Calculated properties

Q: What does LDA give for Pb₄SSeTe₂ in C2/m (+1.5% uniaxial deformation along [100], cell otherwise fixed)?
A: The mean distance to the nearest neighbour is 3.035 Å, the shortest distance from S to its first shell of neighbours is 2.969 Å and the longest distance from S to its first shell of neighbours is 2.981 Å.

Q: What does PBEsol give for TiZrCN in P4/mmm?
A: The lowest optical phonon at the zone centre (negative if imaginary) is 248.6 cm⁻¹.

Q: What does r2SCAN give for Ni₃Ba₂NaO₆ in Fmmm?
A: The largest spin moment on one atom is 0.520 μB.

Task: estimate the PBE+D3(BJ) result for Li3SI in R3.
Answer: hole mass (harmonic mean over directions) 0.710 m_e, shear modulus (Hill average) 14.08 GPa, Young's modulus (Hill average) 36.63 GPa, elastic constant C11 54.41 GPa and elastic constant C12 14.31 GPa

Q: What does PBEsol give for CoPtFe₆ in P4/mmm?
A: The density of states within about 0.2 eV of the Fermi level is 0.646 states/eV per atom, the spin polarisation near the Fermi level is -36.17 % and the largest spin moment on one atom is 2.685 μB.

Q: What does rVV10 give for Ge₂V₂Te₅ in P-3m1 ((0001)-plane biaxial strain: -1%)?
A: The lattice constant a is 4.082 Å, the lattice constant c is 16.77 Å, the density is 6.074 g/cm³, the mean distance to the nearest neighbour is 2.860 Å, the shortest distance from Ge to its first shell of neighbours is 2.978 Å and the longest distance from Ge to its first shell of neighbours is 3.010 Å.

Q: What does PBE give for SnBaP₂O₈ in P-3m1?
A: The mean electron effective mass is 0.59 electron masses.

Q: What does PBEsol give for LiInO2 in R-3m (remark: doubtful)?
A: The hole mass (harmonic mean over directions) is 1.089 m_e.

Q: What does PBE+D3(BJ) give for Ga₃In₅Se₆S₂ in P3m1 (uniaxial strain ∥ [0001]: -1.6%)?
A: The lattice constant a is 3.899 Å, the lattice constant c is 32.16 Å, the density is 5.181 g/cm³, the mean distance to the nearest neighbour is 2.553 Å, the shortest distance from Ga to its first shell of neighbours is 2.443 Å and the longest distance from Ga to its first shell of neighbours is 2.615 Å.

Task: estimate the r2SCAN result for SnZr₂Sr₃O₉ in P4/mmm.
Answer: mean electron effective mass 0.44 electron masses

Q: What does PBE give for Fe₅Pt in P4/mmm?
A: The volume is 13 Å³ per atom.

Q: What does SevenNet-l3i5 (machine-learned potential) give for PbSnSTe in Pmm2 (+0.5% biaxial strain in the (001) plane)?
A: The energy relative to the unstrained cell is 0.277 meV/atom and the mean in-plane stress, positive in tension is 0.274 GPa.